DFT results

Calculations on Mg4ZrN3 in R-3m with r²SCAN yield a compression modulus of 88 GPa. With Boltzmann equation in PET-MAD, on a structure that the potential relaxed and DFT didn't, we obtain for Zn3As2 in Cmcm (temperature: 300) a direction-averaged lattice thermal conductivity at 300 K from the phonon BTE with a machine-learning interatomic potential of 1.37 W/(m K), a MLIP-BTE lattice thermal conductivity κ_L in the best-conducting direction at 300 K of 1.92 W/(m K), a smallest principal value of the MLIP-based BTE lattice thermal conductivity tensor at 300 K of 0.97 W/(m K), a κ_L,max/κ_L,min at 300 K (MLIP, BTE) of 1.97, an orientation-averaged phonon thermal conductivity at 300 K excluding phonon-isotope scattering (BTE with MLIP force constants) of 1.38 W/(m K) and an average phonon linewidth-to-frequency ratio at 300 K from the Boltzmann transport equation with a machine-learned interatomic potential of 7.88 %. Measurements on Zn3As2 (phase not stated) find a thermal conductivity of 2.2 W/(m K) (300 K). With r²SCAN+U, we obtain for Zr₂TiO₃ in P6̄2m, No. 189 a ρ of 6.36 g/cm3. With GGA-PBEsol, we obtain for a (101) slab of NiZnGa₄ in P4/mmm, No. 123 (NSP calculation) (remark: perhaps lowered by a distortion) a surface energy σ of 0.92 J/m². Calculations on MoCrB₂ in Amm2, No. 38 with r²SCAN yield a largest local moment of 1.49 Bohr magnetons, a magnetisation μ_0M of 0.00 T, a Fermi-level spin polarization magnitude of 0.00 % and a min(E_non-FM) − E_FM of -65 meV per magnetic atom. With r²SCAN, we obtain for AgAlGe₂As₄ in I4̄, No. 82 a calculated VBM–CBM gap of 0.21 eV. With r²SCAN+rVV10, we obtain for Ba₂PN₃ in Cmce, No. 64 a V/N of 16.5 Å³/atom. With r²SCAN, we obtain for ZnAl₂Se₃ in P3m1, No. 156 a calculated Kane energy E_P of the lowest direct interband transition of 2.66 eV. With r²SCAN, we obtain for SrBi₂O₆ in P3̄1m, No. 162 a total magnetic moment per atom of 0.00 μB/atom. Calculations on MnCo3 in I4/mmm with r²SCAN yield a min(E_non-FM) − E_FM of 251.2 meV per magnetic atom. With r²SCAN, we obtain for a (100) slab of Na₃Au₅S₄ in Ccc2, No. 37 a valence band maximum below the vacuum level of 4.49 eV. Calculations on DyMgSn in I4/mmm, No. 139 with r²SCAN yield an E_form of -0.67 eV per atom. With Boltzmann equation in PET-MAD, on a structure that the potential relaxed and DFT didn't, we obtain for Al₂TeO₆ in P4₂/mnm, No. 136 (temperature: 300) a direction-averaged lattice thermal conductivity at 300 K from the phonon BTE with a machine-learning interatomic potential of 30.84 W/(m K), a MLIP-BTE lattice thermal conductivity κ_L in the best-conducting direction at 300 K of 35.26 W/(m K), a smallest principal value of the MLIP-based BTE lattice thermal conductivity tensor at 300 K of 28.63 W/(m K), a κ_L,max/κ_L,min at 300 K (MLIP, BTE) of 1.23, an orientation-averaged phonon thermal conductivity at 300 K excluding phonon-isotope scattering (BTE with MLIP force constants) of 31.89 W/(m K) and an average phonon linewidth-to-frequency ratio at 300 K from the Boltzmann transport equation with a machine-learned interatomic potential of 0.64 %. With r²SCAN, we obtain for a (113) slab of ErScNb₂Ru₄ in P4/mmm, No. 123 an E_vac − E_F of 3.81 eV. Calculations on a (100) slab of La₄Ir₂Sn₃Ge₂ in C2/m, No. 12 with r²SCAN yield a surface energy σ of 0.76 J/m². Calculations on KNiO₂ in P2₁2₁2₁, No. 19 with r²SCAN+U yield a ρ of 3.64 g/cm3.